DFT results

crystal	space group	method	magnetic moment [μB per atom]
FePO4	Pc	r²SCAN+U	0.00